{"compound": "Al(CH3)F2(ads) on Mo(321)", "method": "r2SCAN+rVV10//rev-vdW-DF2", "remark": "the same calculation in rev-vdW-DF2 missed its lab check on binding energies", "G_ads (harmonic), 10 Pa, 200 °C [eV]": -1.51, "G_ads (harmonic), 10 Pa, 300 °C [eV]": -1.25, "G_ads (harmonic), 10 Pa, 400 °C [eV]": -0.98}
{"compound": "AlH2Cp adsorbed on Al-terminated RuAl(100)", "method": "r2SCAN+rVV10//rev-vdW-DF2", "remark": "the same calculation in rev-vdW-DF2 missed its lab check on binding energies", "G_ads (harmonic), 10 Pa, 200 °C [eV]": -1.28, "G_ads (harmonic), 10 Pa, 300 °C [eV]": -0.99, "G_ads (harmonic), 10 Pa, 400 °C [eV]": -0.71}
{"compound": "RuCl4 adsorbed on Ru(0001)", "method": "rev-vdW-DF2", "remark": "this method missed its lab check on binding energies", "G_ads (harmonic), 10 Pa, 200 °C [eV]": -4.72, "G_ads (harmonic), 10 Pa, 300 °C [eV]": -4.44, "G_ads (harmonic), 10 Pa, 400 °C [eV]": -4.15}
{"compound": "PH3 adsorbed on the Al/Rh termination of RhAl(110)", "method": "RPBE//rev-vdW-DF2", "remark": "the same calculation in rev-vdW-DF2 missed its lab check on binding energies", "G_ads (harmonic), 10 Pa, 200 °C [eV]": 0.08, "G_ads (harmonic), 10 Pa, 300 °C [eV]": 0.30, "G_ads (harmonic), 10 Pa, 400 °C [eV]": 0.53}
{"compound": "SiH2I2* on Si-terminated NbSi2(10-12)", "method": "rev-vdW-DF2", "remark": "this method missed its lab check on binding energies; an adsorbate has partly split; some starts fell apart, so it may be short-lived", "G_ads (harmonic), 10 Pa, 200 °C [eV]": -0.27, "G_ads (harmonic), 10 Pa, 300 °C [eV]": -0.02, "G_ads (harmonic), 10 Pa, 400 °C [eV]": 0.24}
{"compound": "AlH3(N(CH3)3) adsorbed on Al-terminated γ-TiAl(110)", "method": "rev-vdW-DF2", "remark": "this method missed its lab check on binding energies", "G_ads (harmonic), 10 Pa, 200 °C [eV]": -0.55, "G_ads (harmonic), 10 Pa, 300 °C [eV]": -0.27, "G_ads (harmonic), 10 Pa, 400 °C [eV]": 0.00}
{"compound": "Al(N(CH3)2)2(acac)(ads) on IrAl(110) (Al/Ir termination)", "system": "acac: acetylacetonate", "method": "optB88-vdW//rev-vdW-DF2", "remark": "the same calculation in rev-vdW-DF2 missed its lab check on binding energies", "G_ads (harmonic), 10 Pa, 200 °C [eV]": -0.78, "G_ads (harmonic), 10 Pa, 300 °C [eV]": -0.39, "G_ads (harmonic), 10 Pa, 400 °C [eV]": -0.01}
{"compound": "HCN adsorbed on Al-terminated θ-CuAl2(001)", "method": "r2SCAN+rVV10//rev-vdW-DF2", "remark": "the same calculation in rev-vdW-DF2 missed its lab check on binding energies; the surface itself rearranges", "G_ads (harmonic), 10 Pa, 200 °C [eV]": -0.46, "G_ads (harmonic), 10 Pa, 300 °C [eV]": -0.20, "G_ads (harmonic), 10 Pa, 400 °C [eV]": 0.06}
{"compound": "H2O on Si-terminated h-MoSi2(10-11)", "method": "optB88-vdW//rev-vdW-DF2", "remark": "the same calculation in rev-vdW-DF2 missed its lab check on binding energies", "G_ads (harmonic), 10 Pa, 200 °C [eV]": 0.74, "G_ads (harmonic), 10 Pa, 300 °C [eV]": 0.96, "G_ads (harmonic), 10 Pa, 400 °C [eV]": 1.18}
{"compound": "Cl_ad on the Co/Si-terminated (100) facet of CoSi", "method": "optB88-vdW//rev-vdW-DF2", "remark": "the same calculation in rev-vdW-DF2 missed its lab check on binding energies", "G_ads (harmonic), 10 Pa, 200 °C [eV]": -2.42, "G_ads (harmonic), 10 Pa, 300 °C [eV]": -2.21, "G_ads (harmonic), 10 Pa, 400 °C [eV]": -2.01}
{"compound": "adsorbed SiCl3OCH(CH2N(CH3)2)(CH3) on δ-Ni2Si(100) (Ni termination, lattice parameters b < a < c)", "method": "r2SCAN+rVV10//rev-vdW-DF2", "remark": "the same calculation in rev-vdW-DF2 missed its lab check on binding energies", "G_ads (harmonic), 10 Pa, 200 °C [eV]": -0.50, "G_ads (harmonic), 10 Pa, 300 °C [eV]": -0.21, "G_ads (harmonic), 10 Pa, 400 °C [eV]": 0.09}
{"compound": "AlH2(hexafluoroacetylacetonate) adsorbed on Cu(111)", "system": "hfac: hexafluoroacetylacetonate", "method": "r2SCAN+rVV10//rev-vdW-DF2", "remark": "the same calculation in rev-vdW-DF2 missed its lab check on binding energies; a bond is so stretched that an adsorbate may be little more than its pieces", "G_ads (harmonic), 10 Pa, 200 °C [eV]": -0.54, "G_ads (harmonic), 10 Pa, 300 °C [eV]": -0.25, "G_ads (harmonic), 10 Pa, 400 °C [eV]": 0.03}
{"compound": "CO2 adsorbed on the Ni/Si termination of NiSi(111)", "method": "rev-vdW-DF2", "remark": "this method missed its lab check on binding energies", "G_ads (harmonic), 10 Pa, 200 °C [eV]": 0.27, "G_ads (harmonic), 10 Pa, 300 °C [eV]": 0.51, "G_ads (harmonic), 10 Pa, 400 °C [eV]": 0.75}
{"compound": "AlBr2Cl adsorbed on Al-terminated Al3Ta(110)", "method": "optB88-vdW//rev-vdW-DF2", "remark": "the same calculation in rev-vdW-DF2 missed its lab check on binding energies", "G_ads (harmonic), 10 Pa, 200 °C [eV]": -1.03, "G_ads (harmonic), 10 Pa, 300 °C [eV]": -0.76, "G_ads (harmonic), 10 Pa, 400 °C [eV]": -0.50}
{"compound": "Hhfac adsorbed on Ir(211)", "system": "Hhfac: hexafluoroacetylacetone (enol)", "method": "r2SCAN+rVV10//rev-vdW-DF2", "remark": "the same calculation in rev-vdW-DF2 missed its lab check on binding energies", "G_ads (harmonic), 10 Pa, 200 °C [eV]": -1.56, "G_ads (harmonic), 10 Pa, 300 °C [eV]": -1.26, "G_ads (harmonic), 10 Pa, 400 °C [eV]": -0.95}
{"compound": "O2* on Si-terminated Mo3Si(110)", "method": "r2SCAN+rVV10//rev-vdW-DF2", "remark": "the same calculation in rev-vdW-DF2 missed its lab check on binding energies", "G_ads (harmonic), 10 Pa, 200 °C [eV]": -1.14, "G_ads (harmonic), 10 Pa, 300 °C [eV]": -0.90, "G_ads (harmonic), 10 Pa, 400 °C [eV]": -0.66}
{"compound": "Br adatom on Si-terminated TaSi2(10-12)", "method": "RPBE//rev-vdW-DF2", "remark": "the same calculation in rev-vdW-DF2 missed its lab check on binding energies", "G_ads (harmonic), 10 Pa, 200 °C [eV]": -1.62, "G_ads (harmonic), 10 Pa, 300 °C [eV]": -1.41, "G_ads (harmonic), 10 Pa, 400 °C [eV]": -1.21}
{"compound": "Al(N(CH3)2)Cl2 adsorbed at the Al/Ni-terminated (110) face of NiAl", "method": "r2SCAN+rVV10//rev-vdW-DF2", "remark": "the same calculation in rev-vdW-DF2 missed its lab check on binding energies", "G_ads (harmonic), 10 Pa, 200 °C [eV]": -0.94, "G_ads (harmonic), 10 Pa, 300 °C [eV]": -0.65, "G_ads (harmonic), 10 Pa, 400 °C [eV]": -0.37}
{"compound": "CH3CHO(ads) on W(110)", "method": "RPBE//rev-vdW-DF2", "remark": "the same calculation in rev-vdW-DF2 missed its lab check on binding energies", "G_ads (harmonic), 10 Pa, 200 °C [eV]": 0.10, "G_ads (harmonic), 10 Pa, 300 °C [eV]": 0.38, "G_ads (harmonic), 10 Pa, 400 °C [eV]": 0.65}
{"compound": "SiH4 adsorbed on Si/Ti-terminated Ti5Si3(0001)", "method": "RPBE//rev-vdW-DF2", "remark": "the same calculation in rev-vdW-DF2 missed its lab check on binding energies; its magnetic state may differ from rev-vdW-DF2's; the program warned about an electronic state", "G_ads (harmonic), 10 Pa, 200 °C [eV]": -0.48, "G_ads (harmonic), 10 Pa, 300 °C [eV]": -0.23, "G_ads (harmonic), 10 Pa, 400 °C [eV]": 0.01}
{"compound": "Ta((CH3)3CN)(N(CH3)2)3 adsorbed on N-terminated ε-TaN(10-11)", "method": "rev-vdW-DF2", "remark": "this method missed its lab check on binding energies; some starts fell apart, so it may be short-lived", "G_ads (harmonic), 10 Pa, 200 °C [eV]": -2.12, "G_ads (harmonic), 10 Pa, 300 °C [eV]": -1.75, "G_ads (harmonic), 10 Pa, 400 °C [eV]": -1.37}
{"compound": "SiCl3OC(CH3)(CHC(CH3)(O)) adsorbed on Ru/Si-terminated CsCl-type RuSi(110)", "method": "optB88-vdW//rev-vdW-DF2", "remark": "the same calculation in rev-vdW-DF2 missed its lab check on binding energies; a lower, chelated state may have been missed", "G_ads (harmonic), 10 Pa, 200 °C [eV]": 0.21, "G_ads (harmonic), 10 Pa, 300 °C [eV]": 0.53, "G_ads (harmonic), 10 Pa, 400 °C [eV]": 0.85}
{"compound": "AlCpI2 adsorbed on Al/Sc-terminated Al3Sc(111)", "method": "rev-vdW-DF2", "remark": "this method missed its lab check on binding energies", "G_ads (harmonic), 10 Pa, 200 °C [eV]": -1.11, "G_ads (harmonic), 10 Pa, 300 °C [eV]": -0.84, "G_ads (harmonic), 10 Pa, 400 °C [eV]": -0.56}
{"compound": "SiF2 on Si-terminated RhSi(011) in the MnP structure, indexed with b < a < c", "method": "RPBE//rev-vdW-DF2", "remark": "the same calculation in rev-vdW-DF2 missed its lab check on binding energies", "G_ads (harmonic), 10 Pa, 200 °C [eV]": -0.63, "G_ads (harmonic), 10 Pa, 300 °C [eV]": -0.37, "G_ads (harmonic), 10 Pa, 400 °C [eV]": -0.12}
{"compound": "BH2F(ads) on Rh(111)", "method": "rev-vdW-DF2", "remark": "this method missed its lab check on binding energies; some starts fell apart, so it may be short-lived", "G_ads (harmonic), 10 Pa, 200 °C [eV]": 0.82, "G_ads (harmonic), 10 Pa, 300 °C [eV]": 0.99, "G_ads (harmonic), 10 Pa, 400 °C [eV]": 1.16}
{"compound": "CH3CCH adsorbed on the Co/Si termination of CoSi2(110)", "method": "rev-vdW-DF2", "remark": "this method missed its lab check on binding energies", "G_ads (harmonic), 10 Pa, 200 °C [eV]": -1.15, "G_ads (harmonic), 10 Pa, 300 °C [eV]": -0.88, "G_ads (harmonic), 10 Pa, 400 °C [eV]": -0.60}
{"compound": "Al(N(CH3)2)2F adsorbed on Al/Co-terminated CoAl(110)", "method": "r2SCAN+rVV10//rev-vdW-DF2", "remark": "the same calculation in rev-vdW-DF2 missed its lab check on binding energies; the slab's lower magnetic state isn't used", "G_ads (harmonic), 10 Pa, 200 °C [eV]": -1.14, "G_ads (harmonic), 10 Pa, 300 °C [eV]": -0.83, "G_ads (harmonic), 10 Pa, 400 °C [eV]": -0.52}
{"compound": "NH3 on the Si-terminated IrSi(011) surface (axes b < a < c)", "method": "rev-vdW-DF2", "remark": "this method missed its lab check on binding energies", "G_ads (harmonic), 10 Pa, 200 °C [eV]": -0.11, "G_ads (harmonic), 10 Pa, 300 °C [eV]": 0.11, "G_ads (harmonic), 10 Pa, 400 °C [eV]": 0.33}
{"compound": "TiCpCl3 adsorbed on N/Ti-terminated TiN(100)", "method": "optB88-vdW//rev-vdW-DF2", "remark": "the same calculation in rev-vdW-DF2 missed its lab check on binding energies", "G_ads (harmonic), 10 Pa, 200 °C [eV]": -0.85, "G_ads (harmonic), 10 Pa, 300 °C [eV]": -0.58, "G_ads (harmonic), 10 Pa, 400 °C [eV]": -0.32}
{"compound": "CH3OH on the Si-terminated C49-TiSi2(021) surface (a < c < b)", "method": "rev-vdW-DF2", "remark": "this method missed its lab check on binding energies", "G_ads (harmonic), 10 Pa, 200 °C [eV]": 0.65, "G_ads (harmonic), 10 Pa, 300 °C [eV]": 0.88, "G_ads (harmonic), 10 Pa, 400 °C [eV]": 1.10}
{"compound": "CH3CCH(ads) on Co(0001)", "method": "r2SCAN+rVV10//rev-vdW-DF2", "remark": "the same calculation in rev-vdW-DF2 missed its lab check on binding energies", "G_ads (harmonic), 10 Pa, 200 °C [eV]": -1.71, "G_ads (harmonic), 10 Pa, 300 °C [eV]": -1.45, "G_ads (harmonic), 10 Pa, 400 °C [eV]": -1.18}
{"compound": "SiI3OH adsorbate on the silicon-terminated (112) face of tetragonal-phase WSi2", "method": "rev-vdW-DF2", "remark": "this method missed its lab check on binding energies", "G_ads (harmonic), 10 Pa, 200 °C [eV]": 0.60, "G_ads (harmonic), 10 Pa, 300 °C [eV]": 0.89, "G_ads (harmonic), 10 Pa, 400 °C [eV]": 1.17}